compound & case & method & remark & result \\
\hline
α-cristobalite SiO$_2$(101) with a single-silanol density of 4.9 nm⁻² & band of the O-H stretch of weakly hydrogen-bonded OH bonded to Hf and Si (mixed with the O-H stretch of weakly hydrogen-bonded OH bonded to Si; one mode per cell) at the reacting site after the step O-HfBr3* + H → O-HfBr2* + HBr (earlier: HfBr4 binds at O-H and loses Br as HBr), 1.6 nm² cell & r²SCAN+rVV10 & such values missed their lab check in r2SCAN+rVV10; the product may have lower forms & vibrational frequency in the harmonic approximation 3570 cm^-1; harmonic frequency ω of the deuterated analog (D for H) 2601 cm^-1 \\
NH$_2$/NH-terminated amorphous Si$_3$N$_4$ (4.3 NH$_2$/nm², 4.3 NH/nm²) & band of the bend of NH bonded to Hf and two Si (the higher in wavenumber of 2 such; one mode per cell) at the reacting site after the step N-H* + Hf(NMe2)4 → N-Hf(NMe2)3* + HNMe2, 1.2 nm² cell & r²SCAN+rVV10 & such values missed their lab check in r2SCAN+rVV10; one small patch, and a learned potential made the glass; the product may have lower forms & vibrational frequency in the harmonic approximation 1182 cm^-1; harmonic frequency ω of the deuterated analog (D for H) 915 cm^-1 \\
monoclinic HfO$_2$(001) after amination, bearing bridging NH$_2$ at 3.8 nm⁻² and bridging OH at 3.8 nm⁻² & band of the twist of NH2 bonded to two Hf (mixed with the wag of NH2 bonded to two Hf; 2 modes per cell) at the reacting site before the step N-H* + MoO2Cl2 → N-MoO2Cl* + HCl, 1.1 nm² cell & r²SCAN+rVV10 & such values missed their lab check in r2SCAN+rVV10 & intensity-weighted band center in the harmonic approximation 690 cm^-1 \\
pristine Mo(110) & band of the torsion of CH3 bonded to three Mo (one mode per cell) at the reacting site after the step NMe2* → NMe* + CH3* (earlier: NMe2 is adsorbed alone), 1.1 nm² cell & DFT (PBEsol) & such values missed their lab check in r2SCAN+rVV10; the product may have lower forms & vibrational frequency in the harmonic approximation 467 cm^-1 \\